dried a-SiO2 with strained, exposed Si sites and 1.4 free OH/nm², reaction BCl3 → BCl2* + Cl*, slab cell with a surface area of 1.45 nm²
functional: r²SCAN+rVV10
remark: one patch of a glass that a learned potential made; the slab has a lower form
Bader charge of the reacting Si atom at the transition state: 3.34 e
Bader charge of the reacting O atom at the transition state: -1.62 e
Bader charge of the reacting B atom at the transition state: 2.12 e
Bader charge of the reacting Cl atom at the transition state: -0.72 e

amorphous Si3N4 with 4.3 NH2 and 4.3 NH per nm², reaction [C2H3O2]* + HfCl4 → Cl* + [C2H3O2]HfCl3 at a full inhibitor layer of acetic acid (bound by AcOH + NH2* → C2H3O2* + NH3; 4.3 per nm²), 1.16 nm² cell
functional: r²SCAN+rVV10
remark: one patch of a glass that a learned potential made; the slab has a lower form
Bader charge of the reacting Si atom at the transition state: 3.09 e
Bader charge of the reacting O atom at the transition state: -1.27 e
Bader charge of the reacting Hf atom at the transition state: 2.55 e
Bader charge of the reacting Cl atom at the transition state: -0.72 e